1. δ-MoN in P6$_3$mc: DFT (PBE) near-Fermi-level density of states (DOS, window half-width ≈ 0.4 eV) 0.407 states/eV per atom
2. SrYCoO4 in I4mm, Ba substituting for Sr, 1 in 5: DFT (PBEsol) near-Fermi-level density of states (DOS, window half-width ≈ 0.4 eV) 0.277 states/eV per atom
3. Ta$_4$BC in P4/mcc, Mo incorporated on the Ta sublattice, 1 out of 16: r2SCAN meta-GGA (remark: doubtful: the cells may differ in a second way, such as a distortion that only some of them made, so their differences needn't come from the stated change) near-Fermi-level density of states (DOS, window half-width ≈ 0.4 eV) 0.407 states/eV per atom
4. Ag$_3$Cu$_3$AlSn in Pm, neutral Al-site vacancy, 32-atom host supercell: r2SCAN meta-GGA near-Fermi-level density of states (DOS, window half-width ≈ 0.4 eV) 0.282 states/eV per atom
5. Nb2S2TeSe, sheet: DFT (PBEsol) (remark: doubtful) near-Fermi-level density of states (DOS, window half-width ≈ 0.4 eV) 0.698 states/eV per atom
6. NbWCN in P3m1, Mo incorporated on the W sublattice, 1 out of 9: DFT (PBE) near-Fermi-level density of states (DOS, window half-width ≈ 0.4 eV) 0.275 states/eV per atom
7. Hf$_2$Ti$_2$CN in Pm: TPSS near-Fermi-level density of states (DOS, window half-width ≈ 0.4 eV) 0.552 states/eV per atom
8. Ta$_3$NbS$_8$ in Cm, neutral Ta-site vacancy (site 1 of 2), 24-atom host supercell: PBE+D3(BJ) near-Fermi-level density of states (DOS, window half-width ≈ 0.4 eV) 0.597 states/eV per atom
9. NbMo$_3$As$_4$ in Pm, P incorporated on the As sublattice (site 1 of 4), at a (001) biaxial strain of -1% (ordered structure's axes), site fraction 1/16: r2SCAN+D3(BJ)-ATM near-Fermi-level density of states (DOS, window half-width ≈ 0.4 eV) 0.518 states/eV per atom
10. In$_4$GaTe$_5$ in R-3m, Br incorporated on the Te sublattice (site 2 of 3), doped with 20% bromine: PW91 near-Fermi-level density of states (DOS, window half-width ≈ 0.4 eV) 0.345 states/eV per atom
11. Ti$_2$CN in R-3m, neutral Ti-site vacancy (next to 6 C), 32-atom host supercell: rev-vdW-DF2 near-Fermi-level density of states (DOS, window half-width ≈ 0.4 eV) 0.294 states/eV per atom
12. Sn in P63/mmc, Sb substituting for Sn (site 1 of 2), 12.5% Sb: PW91 near-Fermi-level density of states (DOS, window half-width ≈ 0.4 eV) 0.342 states/eV per atom
13. TaNbC in P3m1, neutral Ta-on-Nb antisite, 27-atom cell: DFT (PBE) near-Fermi-level density of states (DOS, window half-width ≈ 0.4 eV) 0.340 states/eV per atom
14. Si2GeC in P63mc, B substituting for C, 1 in 8: GFN1-xTB (tight binding) near-Fermi-level density of states (DOS, window half-width ≈ 0.4 eV) 0.106 states/eV per atom
15. TiTaNbC$_3$ in Cm, neutral Nb-site vacancy, +0.75% biaxial strain in the (10-10) plane, 24-atom supercell: r2SCAN meta-GGA near-Fermi-level density of states (DOS, window half-width ≈ 0.4 eV) 0.218 states/eV per atom
16. InAg in P4/mmm: DFT (PBE) near-Fermi-level density of states (DOS, window half-width ≈ 0.4 eV) 0.346 states/eV per atom, mixing energy relative to In and Ag in the I4/mmm structure 18.44 meV/atom
17. NbWSeS$_3$ in Cm: GFN1-xTB (tight binding) near-Fermi-level density of states (DOS, window half-width ≈ 0.4 eV) 0.558 states/eV per atom, maximum zone-centre phonon frequency ω$_{max}$ of the modelled cell 392.2 cm-1, excess enthalpy over a mechanical mixture of Pm NbWS$_4$ and Pm NbWSe$_4$ -18.93 meV/atom
18. K$_2$ZrWO$_6$ in P4/mmm: DFT (PBE) (remark: doubtful) near-Fermi-level density of states (DOS, window half-width ≈ 0.4 eV) 0.086 states/eV per atom
19. Hf$_3$TiN$_4$ in Pm-3m, neutral N-site vacancy (next to 4 Hf and 2 Ti), 32-atom host supercell: DFT (PBE) near-Fermi-level density of states (DOS, window half-width ≈ 0.4 eV) 0.392 states/eV per atom
20. Li$_6$PtPb$_2$ in P-62m: DFT-LDA (remark: doubtful) near-Fermi-level density of states (DOS, window half-width ≈ 0.4 eV) 0.249 states/eV per atom
21. NbSe$_2$, Bi incorporated on the Nb sublattice in a sheet, doped with 14.3% bismuth: DFT (PBE) near-Fermi-level density of states (DOS, window half-width ≈ 0.4 eV) 0.515 states/eV per atom
22. ZrTa2C3 in P-3m1: SCAN near-Fermi-level density of states (DOS, window half-width ≈ 0.4 eV) 0.265 states/eV per atom
23. CdSnP2 in R3m: PBE+D3(BJ) (remark: doubtful: the average over energy may be far from the value at the Fermi level itself, and can even change the other way) near-Fermi-level density of states (DOS, window half-width ≈ 0.4 eV) 0.152 states/eV per atom
24. ZrCuSiP in P4/nmm, neutral P-site vacancy, 32-atom host supercell: DFT-LDA near-Fermi-level density of states (DOS, window half-width ≈ 0.4 eV) 0.214 states/eV per atom